Simulation summary

KNa2TlBrCl3 (No. 6); SCAN (remark: doubtful: it includes the strain energy of another functional's geometry); energy of mixing from KNa2TlCl4 and KNa2TlBr4 in the P2/m structure: 3.647 meV/atom
KNa2TlBr2Cl2 (No. 10); LDA (VWN) (remark: doubtful: it includes the strain energy of another functional's geometry); energy of mixing from KNa2TlCl4 and KNa2TlBr4 in the P2/m structure: 12.53 meV/atom